the reaction Ti(NH)F* → Ti(NH)* + F* on N/Ti-terminated TiN(100) by optB88-vdW//rev-vdW-DF2 (remark: this method puts whole depositions too far uphill) => reaction energy with each species adsorbed separately 1.42 eV
cyclo[CH(O)CH₂CH₂CHCHCH]* + O* → cyclo[CCH(O)CH₂CH₂CHCH]* + OH* on Ru(10-11) by optB88-vdW//rev-vdW-DF2 (remark: not checked against measurements) => reaction energy with each species adsorbed separately 0.37 eV
decomposition of adsorbed Co(CH₂CHCH)(CO)₃ to adsorbed Co(CO)₃ and adsorbed CH₂CHCH on Co/Si-terminated CoSi(100) by optB88-vdW//rev-vdW-DF2 (remark: this method puts whole depositions too far uphill) => reaction energy with each species adsorbed separately -0.93 eV
clean tungsten (110) surface, reaction MoCp2H2 → C10H11Mo* + H* (by C-H scission; MoCp2H2 = bis(cyclopentadienyl)dihydridomolybdenum) at a full inhibitor layer of butanethiol (bound by BuSH → C4H9* + S* + ½ H2; 2.7 per nm²), slab cell with a surface area of 1.48 nm² by r²SCAN+rVV10 (remark: not checked against measurements; the inhibitors move aside, over an unknown barrier) => energy change of reaction from isolated reactants to adsorbed products -1.86 eV
*BHCl → *BH + *Cl over Co(0001) by RPBE//rev-vdW-DF2 (remark: not checked against measurements) => reaction energy with each species adsorbed separately -0.07 eV
splitting of adsorbed Al(CH₃CH(CH₂)CH₃)3Cl into surface-bound Al(CH₃CH(CH₂)CH₃)3 and one chlorine adatom on the aluminum-terminated (100) face of RuAl by optB88-vdW//rev-vdW-DF2 (remark: this method puts whole depositions too far uphill) => reaction energy with each species adsorbed separately 0.13 eV
a-Al₂O₃ with a surface OH coverage of 7.2 per nm², reaction Mo(C6H6)2 → Mo(C6H6)* + C6H6 at a full inhibitor layer of acetic acid (bound by AcOH + OH* → C2H3O2* + H2O; 5.4 per nm²), less one molecule per cell,, slab cell with a surface area of 1.11 nm² by optB88-vdW//r²SCAN+rVV10 (remark: not checked against measurements; a structure isn't fully relaxed; one patch of a glass that a learned potential made; the reference layer relaxed to a lower form; the separated products may be too high; the slab has a lower form) => reaction energy from the separated reactants to the separated products 1.87 eV
methylated amorphous SiO2 (a model of SiOCH), with 2.8 Si-CH3 and 1.4 OH per nm², reaction O-H* + HfCp(NMe2)3 → O-Hf(C5H5)(NMe2)2* + HNMe2 (HfCp(NMe2)3 = (cyclopentadienyl)tris(dimethylamido)hafnium), 1.45 nm² cell by optB88-vdW//r²SCAN+rVV10 (remark: not checked against measurements; one patch of a glass that a learned potential made; the slab may have a lower form) => energy change of reaction from isolated reactants to adsorbed products -2.27 eV, reaction energy from the separated reactants to the separated products -1.66 eV, desorption energy E_des of the gas-phase product 0.61 eV
amorphous Si₃N₄ surface bearing 4.3 fluorine atoms and 4.3 NH groups per square nanometer, etch step (*N)2SiF2 + HF(g) + H2O(g) → (*N)SiF3 + *NH + H2O(g) (HF breaking the Si-N back bond, with H2O as the proton's relay; once the site has reacted with 1 HF), attack on the 1.72 Å bond of the Si with pre-reaction bonds to F (1.58, 1.58 Å) and N (1.72, 1.74 Å), in a cell of 1.16 nm² by r²SCAN+rVV10 (remark: not checked against measurements; its edge-sharing tetrahedra may be unusually reactive; one patch of a glass that a learned potential made; one site of one small amorphous model; the surface is metastable, as it has a lower form) => reaction energy from separated reactants to separated products -1.09 eV, ΔE (separated reactants → adsorbed products) -1.60 eV
reaction SiHBr2* → SiHBr* + Br* on Si-terminated ZrSi2(021) (axes c < a < b) by rev-vdW-DF2 (remark: not checked against measurements) => reaction energy with each species adsorbed separately -0.74 eV
reaction Co(iPr-dad)* → Co(CH3CH(CH3)NCHCNCH(CH3)CH3)* + H* on Si-terminated CoSi2(111), iPr-dad: 1,4-diisopropyl-1,4-diazabutadiene by optB88-vdW//rev-vdW-DF2 (remark: this method puts whole depositions too far uphill) => reaction energy with each species adsorbed separately -0.11 eV
CO(a) → C(a) + O(a) step on an Al₃Ti(110) slab with Al termination by RPBE//rev-vdW-DF2 (remark: not checked against measurements) => reaction energy with each species adsorbed separately -0.77 eV
the reaction SiICH3* → SiCH3* + I* on Si-terminated tetragonal WSi2(112) by r²SCAN+rVV10//rev-vdW-DF2 (remark: not checked against measurements) => reaction energy with each species adsorbed separately -0.34 eV
a-HfO₂ with a surface OH coverage of 6.7 per nm², reaction O-H* + HfI4 → O-HfI3* + HI at a full inhibitor layer of butylphosphonic acid (bound by BuPO3H2 + OH* → PC4H10O3* + H2O; 3.3 per nm²), slab cell with a surface area of 1.19 nm² by optB88-vdW//r²SCAN+rVV10 (remark: not checked against measurements; one patch of a glass that a learned potential made) => reaction energy from the separated reactants to the separated products -0.62 eV
Mo(110) with its terrace covered by 5.4 Cl per nm², etch step *MoCl3 + *Cl → MoCl4(g) (the Mo is an adatom, and takes Cl from the terrace), A = 1.12 nm² per surface cell by rev-vdW-DF2//r²SCAN+rVV10 (remark: not checked against measurements) => ΔEr to the lowest-energy adsorbed product found -0.60 eV
HfAl₂O₅ in the amorphous state, reaction Hf-O + H2O → Hf-OH + H-O of one molecule with one Hf-O bond, attack at the Hf of one HfO7 unit, on a typical 2 Å bond whose leaving O is linked to 1 Al and 2 Hf at 103° and 121° to it by r²SCAN on r²SCAN+rVV10 geometries (remark: the same calculation in r2SCAN+rVV10 missed its lab check on reaction energies; a learned potential made the glass; other bonds change too; the search is unsure in glasses with a metal; the attacked bond doesn't fully break) => energy of reaction from the separated gas molecule and glass, negative when energetically favored 0.31 eV